* Mg2CdZn3O6 [P31m, No. 157]: MACE-MPA-0 (machine-learned potential) formation energy per atom -1.9 eV/atom
* SrGa4 [I4/mmm]: rev-vdW-DF2 density of states N(E) averaged over approximately EF ± 0.4 eV 0.261 states/eV per atom
* ZrSe3, 2D form: PBE ionization potential 5.4 eV
* Ga3AlP3As [R3m, No. 160], neutral Ga vacancy defect (site 3 of 3), 32-atom host supercell: TPSS (remark: doubtful: the moment doesn't fit the electron count, so bands are partly filled on this k-mesh) computed largest energy gap near the Fermi level 0.969 eV, computed E_LUMO − E_HOMO 0.000 eV
* delta-TiN, (001) slab, 10.5 Å thick layer: PET-OMat-S (machine-learned potential) surface energy per unit area 1.1 J/m²
* ordered Sn0.5Ge0.5S [Pmc21, No. 26], 2D form, 3-layer-thick film: LDA cleaving energy 0.6 J/m²
* NiCoSi4 [R-3m, No. 166]: PBE density of states N(E) averaged over approximately EF ± 0.2 eV 0.188 states/eV per atom
* Mg3SSeTe [P3m1, No. 156], (11-20) slab, 8.6 Å thick layer: r2SCAN ionization potential 6.0 eV